Computed values

formula & case & method & remark & result \\
\hline
step Ru(acac)2(CO)2* → Ru(acac)2(CO)* + CO* on the (10-15) face of ruthenium precovered by 5.9 O atoms per nm² & 1.69 nm² cell, acac: acetylacetonate & harmonic transition-state theory on RPBE//rev-vdW-DF2 & the layer rearranges into a higher form than its reference, and a lower one may exist; the search may have missed a lower arrangement of the layer; may be too fast, as any rise to the separated fragments isn't counted; the reactant is unbound in this method, so this means little & log10 k_fwd (s⁻¹) at 200 °C 13.0; log10 k_fwd (s⁻¹) at 300 °C 13.1; log10 k_fwd (s⁻¹) at 400 °C 13.1 \\
the reaction COOH* → CO2* + H* on Rh(100) & - & harmonic transition-state theory on RPBE//rev-vdW-DF2 & - & log10 k_fwd (s⁻¹) at 200 °C 5.9; log10 k_fwd (s⁻¹) at 300 °C 7.3; log10 k_fwd (s⁻¹) at 400 °C 8.3; 300 °C reverse rate constant per site at unit coverages, log10(k/s⁻¹) 7.4 \\
the reaction Al(CH3)2Cl* → Al(CH3)Cl* + CH3* on Al/Ni-terminated NiAl(110) precovered with 8.5 CO per nm² & 0.94 nm² cell & harmonic transition-state theory on r²SCAN+rVV10//rev-vdW-DF2 & the same calculation in rev-vdW-DF2 missed its lab check on clean surfaces' barriers; the barrier may be too high, as the path starts above the reactants' lowest state; may be too fast, as any rise to the separated fragments isn't counted & log10 k_fwd (s⁻¹) at 200 °C 3.9; log10 k_fwd (s⁻¹) at 300 °C 5.4; log10 k_fwd (s⁻¹) at 400 °C 6.4 \\
AlI2–F bond-breaking step AlFI2* → AlI2* + F* on Al-terminated D023-ZrAl3(110) & - & harmonic transition-state theory on rev-vdW-DF2 & this method missed its lab check on barriers & log10 k_fwd (s⁻¹) at 200 °C 8.3; log10 k_fwd (s⁻¹) at 300 °C 9.1; log10 k_fwd (s⁻¹) at 400 °C 9.7; 300 °C reverse rate constant per site at unit coverages, log10(k/s⁻¹) 10.4; common logarithm of the reaction probability per molecule striking the surface from the gas at 300 °C 0.0 \\
CC(O)CO* dissociation into CCO* and CO* on Ir(100) & - & harmonic transition-state theory on rev-vdW-DF2 & this method missed its lab check on barriers & log10 k_fwd (s⁻¹) at 200 °C 12.0; log10 k_fwd (s⁻¹) at 300 °C 12.2; log10 k_fwd (s⁻¹) at 400 °C 12.4; 300 °C reverse rate constant per site at unit coverages, log10(k/s⁻¹) -2.7 \\
MoF6* + Al* → MoF5* + AlF* on Mo(321) (5.4 Al/nm² precoverage) & in-plane cell area 1.11 nm² & harmonic transition-state theory on RPBE//rev-vdW-DF2 & a lower minimum lies just before the saddle; may be too fast, as any rise to the separated fragments isn't counted; further bonds break past the saddle & log10 k_fwd (s⁻¹ per site, unit coverages) at 200 °C 10.9; log10 k_fwd (s⁻¹ per site, unit coverages) at 300 °C 11.3; log10 k_fwd (s⁻¹ per site, unit coverages) at 400 °C 11.6 \\
elementary step WOF4* → WOF3* + F* on tetragonal WSi2(112) (Si termination) with N(CH3)2 pre-adsorbed at 3.2 per nm² & in-plane cell area 1.24 nm² & harmonic transition-state theory on RPBE//rev-vdW-DF2 & DFT didn't follow the whole path; may be too fast, as any rise to the separated fragments isn't counted; the reactant is unbound in this method, so this means little & log10 k_fwd (s⁻¹) at 200 °C 3.4; log10 k_fwd (s⁻¹) at 300 °C 4.9; log10 k_fwd (s⁻¹) at 400 °C 5.9 \\
the reaction CHOH* → COH* + H* on Al/Ru-terminated RuAl(110) & - & harmonic transition-state theory on RPBE//rev-vdW-DF2 & the saddle is mainly another motion than the bond's breaking & log10 k_fwd (s⁻¹) at 200 °C 11.0; log10 k_fwd (s⁻¹) at 300 °C 11.4; log10 k_fwd (s⁻¹) at 400 °C 11.7; 300 °C reverse rate constant per site at unit coverages, log10(k/s⁻¹) 3.3 \\